Computed values

the learned potential PET-MAD (on structures that it relaxed and DFT didn't) gives scheelite-type BaWO<sub>4</sub> (ion: H, by: interstitial) a H interstitial migration barrier (MLIP) of 0.22 eV.